Calculations on Sn substituting for Al in Li3Al2 (R-3m) (under +1% of biaxial strain in the (0001) plane ({111} on the underlying cubic axes), 1 in 14) with DFT (PBEsol) yield a substitution energy E_sub of -0.61 eV.